Q: What does r²SCAN give for Sr2CuZn3Ge4 in P-4m2?
A: The Ge 4p electron count per atom (filled states) is 3.7 and the centre of gravity of the occupied Ge 4p states with respect to the Fermi energy is -2.74 eV.

Q: What does r²SCAN give for CdIn5Ga4 in P4/mmm, No. 123?
A: The Ga 4s electron count per atom (filled states) is 1.4, the centre of gravity of the occupied Ga 4s states with respect to the Fermi energy is -4.94 eV, the Ga 4p electron count per atom (filled states) is 1.7 and the centre of gravity of the occupied Ga 4p states with respect to the Fermi energy is -3.80 eV.